First-principles data

r2SCAN+rVV10 gives C12I4F6 in P21212 a shortest C–F bond length of 1.33 angstrom, a dNN(C–C) of 1.39 angstrom and a shortest C–I bond length of 2.07 angstrom.
r²SCAN predicts that intermetallic HfZr6Ti2 in P6/mmm, hexagonal has a dNN(Zr–Zr) of 2.79 angstrom, a dNN(Hf–Hf) of 3.06 angstrom and a dNN(Ti–Ti) of 3.06 angstrom.
r²SCAN gives Ho2SbO2 in I4/mmm a shortest Ho–O bond length of 2.20 angstrom and a shortest Ho–Sb bond length of 3.48 angstrom.
r²SCAN predicts that intermetallic La2PtZn3Ga4 in P-4m2, tetragonal has a shortest Zn–Ga bond length of 2.50 angstrom, a shortest Pt–Ga bond length of 2.54 angstrom and a shortest La–Ga bond length of 3.30 angstrom.
r²SCAN gives intermetallic Ta2Ni in Fmmm, orthorhombic a shortest Ta–Ni bond length of 2.61 angstrom.
r2SCAN+U gives copper molybdate in P21/c, monoclinic a shortest Mo–O bond length of 1.71 angstrom and a shortest Cu–O bond length of 1.90 angstrom.
r2SCAN+rVV10 gives C16H12FeN8 in C2/c a shortest C–H bond length of 1.08 angstrom, a shortest C–N bond length of 1.17 angstrom, a dNN(C–C) of 1.38 angstrom and a shortest Fe–N bond length of 1.92 angstrom.
r²SCAN gives copper manganese sulfide (CuMn5S8) in F-43m, cubic a shortest Cu–S bond length of 2.29 angstrom and a shortest Mn–S bond length of 2.33 angstrom.